First-principles data

NaCl-type yttrium antimonide, (001)-oriented surface, 18.3 Å film | PBEsol | nearest-neighbor distance averaged over all atoms: 3.031 Å | film thickness t from the outermost nuclear positions: 15.55 Å | min. internuclear distance: 2.972 Å
AuGe2, film with its surfaces parallel to the (311) planes, about 8 Å thick, with Sn for the outermost Ge | PBEsol | nearest-neighbor distance averaged over all atoms: 2.613 Å | thickness t measured between outermost atomic centres: 6.516 Å | substituent–host nearest-neighbor distance in the film: 2.841 Å
TiSeTe (P3m1), sheet, 3 layers | PBE+D3(BJ) | nearest-neighbor distance averaged over all atoms: 2.609 Å | thickness t measured between outermost atomic centres: 15.81 Å | mean interlayer d-spacing: 6.250 Å
2H-tungsten ditelluride (No. 194), two-dimensional structure, 3 layers | r²SCAN+rVV10 | nearest-neighbor distance averaged over all atoms: 2.722 Å | thickness t measured between outermost atomic centres: 17.83 Å | mean interlayer d-spacing: 7.115 Å
SnIrO4 (No. 109), (110)-oriented surface, 4.6 Å film | PBEsol | nearest-neighbor distance averaged over all atoms: 1.959 Å | film thickness t from the outermost nuclear positions: 4.293 Å | min. internuclear distance: 1.909 Å
ordered Hf0.5Zr0.5C (No. 123), (110)-oriented surface, 9.4 Å film | PBE | nearest-neighbor distance averaged over all atoms: 2.287 Å | film thickness t from the outermost nuclear positions: 7.039 Å | min. internuclear distance: 2.221 Å
Pt2Si3 (No. 194), (0001)-oriented surface, 6.0 Å film | PBE | nearest-neighbor distance averaged over all atoms: 2.423 Å | film thickness t from the outermost nuclear positions: 4.039 Å | min. internuclear distance: 2.364 Å
Sc2InN3 (No. 164), (10-10)-oriented surface, 14.0 Å film | PBEsol | nearest-neighbor distance averaged over all atoms: 2.142 Å | film thickness t from the outermost nuclear positions: 12.85 Å | min. internuclear distance: 1.985 Å